First-principles data

Within HSE, LuHCl2 (space group R3m) is found to have a calculated bandgap of 5.38 eV.
Sr2BiSbO6 (space group R-3, no. 148) was studied in HSE, where its calculated E_g (direct) equals 4.09 eV.
Within r2SCAN+rVV10, CsAu2Bi (space group P4/nmm, no. 129) is found to have an average volume per atom of 34.1 Å^3/atom.
sodium hydrogen selenide (NaHSe) (space group P2_1/m, no. 11) was studied in r2SCAN+rVV10, where its pressure coefficient of the mean refractive index equals 24.47 10⁻³ per GPa, its maximum stress-optic constant C equals 79.9 per TPa, its maximum acousto-optic figure of merit M_2 for longitudinal waves equals 24.93 10⁻¹⁵ s³/kg and its largest Brillouin scattering figure of merit n⁷p²/ρv equals 543.1 10⁻⁹ m² s/kg.
Co2VSi (space group Fm-3m) was studied in GGA-PBEsol, where its ρ_el-ph (T = 300 K, lowest-resistivity direction) equals 64.56 micro-ohm cm, its mean spin polarisation of the phonon-limited current equals 69 %, its magnitude of the average transport spin polarization (electron–phonon scattering only) equals 69 % and its highest spin polarisation of the phonon-limited conductivity along any direction equals 69 %.
Within LDA, Sc2ZrO5 (space group P-1, no. 2) is found to have a theoretical density of 4.82 g/cc.
Within r²SCAN, BaSrPt (space group R3m, no. 160) is found to have a theoretical density of 5.50 g/cc, an energy above the convex hull of competing phases of 23 meV/atom, a cohesive energy of the solid of 3.87 eV/atom and a Fermi-level density of states of 0.38 per eV per atom.
BaBrO2(ClO2) (space group Cm) was studied in r²SCAN, where its average volume per atom equals 19.1 Å^3/atom.
RbY2CuS4 (space group Cmcm, no. 63) was studied in r²SCAN, where its average volume per atom equals 23.4 Å^3/atom.
Within r2SCAN+rVV10, Cs3BeIBr4 (space group I4/mcm, no. 140) is found to have an energy above the convex hull of competing phases of 20 meV/atom.
Within r²SCAN, LiLuHfTe4 (space group P2/m, no. 10) is found to have an average volume per atom of 29.9 Å^3/atom.
Within r2SCAN, of the electrons alone, at long wavelengths, Bi2GeTe4 (space group R-3m) is found to have a refr. index of 5.064 and a Δn of 1.255.
Within HSE, BaNbO2N (space group Pmc2_1, no. 26) is found to have a calculated E_g (direct) of 2.78 eV.
KNa2B3O6 (space group C2/c) was studied in r²SCAN, where its optical permittivity ε_opt equals 2.36, its lowest optic-mode frequency ω_opt,min equals 72 cm^-1, its highest optical phonon frequency for q → 0 including the nonanalytic term equals 1564 cm^-1 and its reciprocal effective permittivity for polarons (1/ε∞ − 1/ε0) equals 0.296.
Within GGA-PBEsol, CaPd6Pb (space group Fm-3m, no. 225) is found to have a theoretical density of 11.19 g/cc and a Fermi-level density of states of 0.69 per eV per atom.
Within DD-RSH-CAM with spin-orbit coupling, CdIn4I2Br4 (space group P4/mnc, no. 128) is found to have a calculated bandgap of 1.92 eV.
BiSbTe (space group P3m1) was studied in r2SCAN+rVV10 (remark: only rough, in a semimetal), where its ratio of the second-largest to the largest principal plasma energy equals 1.
Within r2SCAN+rVV10, averaged at 300 K, InGe2Se2Br3 (space group R3m) is found to have an average hole effective mass of 1.24 m0.
Within r²SCAN, K2ScInTe4 (space group P2/m) is found to have a calculated E_g (direct) of 0.66 eV.
Within r2SCAN+rVV10, KBi2 (space group Fd-3m, no. 227) is found to have a net magnetization of 0.00 μB per atom.
LCO (LiCoO2) (space group P6_3/mmc, no. 194) was studied in r2SCAN+U, where its theoretical density equals 4.96 g/cc and its energy above the convex hull of competing phases equals 46 meV/atom. When LiCoO2 (α-NaFeO2 type, R-3m) is measured, the density is 5.1 g/cm³ (theoretical (X-ray) density).
Within GGA-PBE, NaZrS2 (space group P6_3/mmc, no. 194) is found to have a formation energy of -1.51 eV/atom.
Pb2DyNbO6 (space group R3, no. 146) was studied in r²SCAN, where its theoretical density equals 8.64 g/cc and its energy above the convex hull of competing phases equals 64 meV/atom.
RbKNiP2 (space group Cmcm, no. 63) was studied in r²SCAN, where its average volume per atom equals 25.2 Å^3/atom.